Calculated properties

Calculations on trisodium nitride (space group Pm-3m) with B3LYP yield a mass per unit volume of 1.32 g/cm^3.
With G₀W₀@r²SCAN (with r²SCAN's spin-orbit coupling added), we obtain for Bi2Ti3Sb2O12 (space group R3) a calculated min. direct gap (G0W0, incl. SOC) of 3.84 eV and a calculated E_g,dir − E_g (G0W0+SOC) of 0.08 eV.
With r²SCAN+rVV10, we obtain for NbVS6 (space group P-1) an E_form of -0.85 eV/atom.
With an optimally tuned hybrid (PBE-based), we obtain for RbBS2 (space group R3m) a SR exact-exchange weight from optimal tuning of 37.3 % and a ⟨r²⟩ − ⟨r⟩² of the Wannier function used for tuning of 4.07 Å².
Calculations on Pb2TeSe (space group R-3m) with HSE06+D3 (remark: without LO-TO splitting) yield an ω_max(Γ) of 133 cm⁻¹.
Calculations on disilver sulfide (space group Cmcm) with r²SCAN+rVV10 yield a conduction-band density of states effective mass of 0.431 m_e, a minimum directional electron effective mass of 0.14 m_e, a m*_e along the heaviest axis of 0.909 m_e, an interband spacing to the next-higher band at the electron band edge of 0.38 eV, a hole density-of-states effective mass of 1.911 m_e and a smallest principal effective mass of holes of 0.242 m_e. In the lab, Ag2S (P21/c) shows an electron mass of 0.2 m_e (300 K). In the lab, Ag2S (α, monoclinic, P21/c) shows a hole mass of 7.8 m_e (density-of-states).
Calculations on BaHoNi2O6 (space group R3) with r²SCAN (remark: 4f moments left out) yield a maximum local magnetic moment of 0.77 μ_B, a μ_0M_s of 0.10 T, a spin polarization ratio at the Fermi energy (absolute value) of 92 % and an energy advantage of parallel spin alignment over the best alternative arrangement of 47 meV per magnetic atom.
Calculations on MgPdF6 (space group R-3) with r²SCAN yield a net magnetic moment μ of 0.00 μB/atom.
With r²SCAN, we obtain for cadmium diazide (space group R-3m) a net magnetic moment μ of 0.00 μB/atom.
Calculations on PaBC (space group Cmcm) with r²SCAN yield a calculated band gap of 0.00 eV.
With r²SCAN+rVV10, we obtain for LiAl2Se3I (space group Cm) an ε(0) of 6.6.
Calculations on HgB2Te4 (space group I-4) with r²SCAN yield an E_form of 0.15 eV/atom.
With r²SCAN's bands fitted to HSE06's (with spin-orbit coupling), we obtain for Mg2TeI2 (space group R-3m) an E_g of the adopted band structure in HSE06 with spin-orbit interaction of 2.04 eV.
With HSE06+D3, we obtain for indium oxide chloride (space group Pmmn) an E_form of -1.54 eV/atom.
Calculations on SrMnSn (space group P4/nmm) with r²SCAN+rVV10 yield a maximum local magnetic moment of 4.20 μ_B, a μ_0M_s of 0.00 T and an energy advantage of parallel spin alignment over the best alternative arrangement of -204 meV per magnetic atom.
With r²SCAN, we obtain for CaAuSb (space group P6_3mc) a negative of the ratio of the real to the imaginary part of the permittivity at 633 nm of 0.00, a reflectance R at λ = 633 nm of 53 % and a daylight transmittance at a film thickness of 10 nm of 14 %.